Simulation summary

formula & case & method & remark & d(O–Sn) [Å] & interatomic distance of the O-In bond (substrate to adsorbate) [Å] \\
\hline
SnO2(110) (rutile), hydroxylated, with 4.7 terminal OH/nm² and 4.7 bridging OH/nm² & surface O atom (bonded to 2 Sn, and to In of the adsorbate; 0.7 Å below the adsorbate-free surface's top heavy atom) beside the adsorbed product of the step O-InMe2* + H2O → O-InMe(OH)* + CH4 (earlier: InMe3 binds at O-H and loses Me as CH4), at a coverage of 0.78/nm² & r2SCAN+rVV10 & the product may have lower forms & 2.06 & 2.10 \\